Calculated properties

compound  symmetry  case  method  remark  result
Ti3W3Al2  No. 155  -  PBEsol  without LO-TO splitting  maximum zone-center phonon frequency (no LO-TO splitting) 338 cm^-1
YbAl2Ge2  -  (0001) film, about 14 Å thick, with In for the outermost Al  r2SCAN  doubtful  density of states within about 0.2 eV of the Fermi energy 0.150 states/eV per atom
K2AgVCl6  P-3m1  neutral Ag-on-K antisite, 30-atom cell, from the pure elements  SevenNet-0 (machine-learned potential)  -  energy of formation 3.30 eV
La2PtPd  No. 166  -  r2SCAN+SOC  doubtful: it includes the strain energy of another functional's geometry  formation energy per atom -0.99 eV per atom
MgAg3(0001) surface  No. 194  4.7 Å thick film  r2SCAN+SOC  doubtful  work function 4.08 eV
Zr3Rh2AuAl3  No. 189  neutral N at an interstitial site (N_i), 27-atom supercell, referenced to the pure elements  PBEsol  -  energy of formation -1.05 eV
kagome-staircase nickel orthovanadate  -  Nb dopant on a vanadium site (Nb_V), sublattice concentration 1/4  r2SCAN  -  total magnetic moment per cell 12 Bohr magnetons; largest on-site spin moment 1.651 Bohr magnetons
BaMg3(110) surface  No. 225  16.5 Å thick film  PBEsol  -  work function 2.71 eV